DFT results

CsCl-type nickel monoaluminide, shear strain of +1.5% between the [110] and [001] directions by MS-PBEl -> density of states within about 0.2 eV of the Fermi level 0.413 states/eV per atom, mean Fermi velocity 7.039 10⁵ m/s, energy relative to the unstrained cell 1.167 meV/atom, shear stress 2.105 GPa
Co2NbTa3 (Fmm2) by PET-OMat-S (machine-learned potential) (remark: without LO-TO splitting) -> top optical phonon 300 cm⁻¹
magnesium orthosilicate (P-3m1), biaxially strained by +1.5% in the (0001) plane by DFT (r2SCAN) -> lowest optical phonon at the zone centre (negative if imaginary) 160.3 cm⁻¹, mean lattice thermal conductivity at 300 K 6.603 W/(m K), lattice thermal conductivity across the c axis at 300 K 4.217 W/(m K), lattice thermal conductivity along the c axis at 300 K 11.38 W/(m K), mean lattice thermal conductivity at 300 K with a single isotope of each element 6.709 W/(m K) [experimental value: unstrained Mg2SiO4 (forsterite, Pnma): thermal conductivity 3.46 W/(m K) (ceramic), thermal conductivity 5.573 W/(m K)]
PbSi7C8 (F-43m) by DFT (LDA) -> theoretical band gap 1.52 eV
MoTaGe2Si2 (Amm2) by DFT (PBEsol) -> density of states within about 0.2 eV of the Fermi level 0.282 states/eV per atom, shear modulus (Hill average) 151.0 GPa, Young's modulus (Hill average) 356.9 GPa, Poisson's ratio (Hill average) 0.182, longitudinal speed of sound in a polycrystal 6.543 km/s, transverse speed of sound in a polycrystal 4.080 km/s
B2 VRu (Pm-3m), +2% biaxial strain in the (110) plane by GW (G₀W₀@PBE) -> theoretical band gap 0.00 eV [experimental value: unstrained VRu (CsCl type, Pm-3m): band gap 0 eV (a metal, no gap)]
Zn5Hg3S5Se3 (P3m1), biaxially strained by -1.2% in the (0001) plane by PET-OMAD-S (machine-learned potential) (remark: without LO-TO splitting) -> top optical phonon 325 cm⁻¹
SnMgP2O8 (C2/m) by DFT (r2SCAN) -> volume 11.4 Å³ per atom